Computed values

* amorphous InGaZnO4, Ga atom (bonded to 4 O; 3.50 Å from the defect) at an O vacancy holding two H (charge +2; as one H on metal and a hydroxyl; the missing O was bonded to 2 In and 1 Ga; nearest metals Ga at 1.8 Å, In at 2.1 Å, In at 3.0 Å, Ga at 3.7 Å and Ga at 3.7 Å): LAK on r²SCAN geometries (remark: such values missed their lab check; a learned potential made the glass) quadrupole coupling C_Q of ⁷¹Ga -10.7 MHz
* amorphous indium gallium zinc oxide with an atomic ratio of In:Ga:Zn = 1:3:2, Ga atom (bonded to 4 O at 1.84 to 1.94 Å), melt-quench model no. 3, without defects: HSE06 on r²SCAN geometries (remark: such values missed their lab check; a learned potential made the glass) quadrupole coupling C_Q of ⁷¹Ga 33.9 MHz
* amorphous Ga2O3, Ga atom (bonded to 4 O; 2.84 Å from the defect) at an O vacancy holding one H (charge -1; as H on metal; the missing O was bonded to 3 Ga; nearest metals Ga at 1.1 Å, Ga at 1.6 Å, Ga at 2.5 Å, Ga at 3.1 Å and Ga at 3.4 Å): r2SCAN (remark: such values missed their lab check; a learned potential made the glass; metals trap two of the electrons, and in HSE06 such forms are almost never as stable as charge +1) quadrupole coupling C_Q of ⁷¹Ga -19.7 MHz, field-gradient asymmetry η 0.11
* amorphous indium-gallium oxide (1:1 In:Ga), Ga atom (bonded to 4 O at 1.84 to 1.93 Å), melt-quench model no. 1, without defects: r2SCAN (remark: such values missed their lab check; a learned potential made the glass) quadrupole coupling C_Q of ⁷¹Ga -19.8 MHz, field-gradient asymmetry η 0.81
* amorphous indium gallium zinc oxide with an atomic ratio of In:Ga:Zn = 1:2:1, Ga atom (bonded to 4 O; 3.57 Å from the defect) at interstitial H (charge -1; as H on metal; nearest metals Zn at 1.5 Å, Ga at 2.1 Å, In at 3.3 Å, Zn at 3.4 Å and Ga at 3.5 Å): LAK on r²SCAN geometries (remark: such values missed their lab check; a learned potential made the glass; usually not the lowest form at this charge; includes a lasting rearrangement of the glass) quadrupole coupling C_Q of ⁷¹Ga -25.9 MHz
* amorphous indium gallium zinc oxide with an atomic ratio of In:Ga:Zn = 1:3:6, Ga atom (bonded to 4 O; 3.81 Å from the defect) at an O vacancy (charge 0; the missing O was bonded to 1 Ga and 3 Zn; nearest metals Zn at 1.5 Å, Ga at 1.5 Å, Zn at 2.0 Å, Zn at 2.3 Å and Zn at 3.4 Å): HSE06 on r²SCAN geometries (remark: such values missed their lab check; a learned potential made the glass) quadrupole coupling C_Q of ⁷¹Ga 17.1 MHz
* amorphous indium gallium zinc oxide with an atomic ratio of In:Ga:Zn = 2:2:1, Ga atom (bonded to 4 O; 3.45 Å from the defect) at interstitial H (charge -1; as a hydroxyl; nearest metals Ga at 2.4 Å, In at 2.6 Å, In at 2.7 Å, In at 3.2 Å and In at 3.2 Å): LAK on r²SCAN geometries (remark: such values missed their lab check; a learned potential made the glass; metals trap two of the electrons, and in HSE06 such forms are almost never as stable as charge +1; includes a lasting rearrangement of the glass) quadrupole coupling C_Q of ⁷¹Ga -18.2 MHz
* amorphous indium gallium zinc oxide with an atomic ratio of In:Ga:Zn = 2:1:1, Ga atom (neighbours O at 1.84, 1.86 and 1.94 Å; H at 1.58 Å; nearest metal Zn at 2.85 Å; 1.58 Å from the defect) at an O vacancy holding two H (charge 0; as two H on metals; the missing O was bonded to 1 In, 1 Ga and 1 Zn; nearest metals Zn at 1.5 Å, Ga at 2.0 Å, In at 2.2 Å, Ga at 2.8 Å and Zn at 3.7 Å): r2SCAN (remark: such values missed their lab check; a learned potential made the glass; the sign means little, as η is near 1) quadrupole coupling C_Q of ⁷¹Ga -20.7 MHz, field-gradient asymmetry η 0.93
* amorphous indium-gallium oxide (3:1 In:Ga), Ga atom (bonded to 5 O; 2.68 Å from the defect) at an O vacancy (charge 0; the missing O was bonded to 1 In and 2 Ga; nearest metals Ga at 2.0 Å, In at 2.0 Å, Ga at 2.7 Å, Ga at 3.2 Å and In at 3.5 Å): HSE06 on r²SCAN geometries (remark: such values missed their lab check; a learned potential made the glass) quadrupole coupling C_Q of ⁷¹Ga 35.2 MHz
* amorphous gallium-zinc oxide (2:1 Ga:Zn), Ga atom (bonded to 5 O; to 4 O without the defect; 2.51 Å from the defect) at interstitial H (charge -1; as a hydroxyl; nearest metals Ga at 2.4 Å, Ga at 2.4 Å, Ga at 2.5 Å, Ga at 2.5 Å and Ga at 2.6 Å): r2SCAN (remark: such values missed their lab check; a learned potential made the glass; metals trap two of the electrons, and in HSE06 such forms are almost never as stable as charge +1) quadrupole coupling C_Q of ⁷¹Ga 27.2 MHz, field-gradient asymmetry η 0.59
* amorphous indium gallium zinc oxide with an atomic ratio of In:Ga:Zn = 3:1:2, Ga atom (bonded to 4 O at 1.85 to 1.90 Å), melt-quench model no. 6, without defects: LAK on r²SCAN geometries (remark: such values missed their lab check; a learned potential made the glass) quadrupole coupling C_Q of ⁷¹Ga 14.4 MHz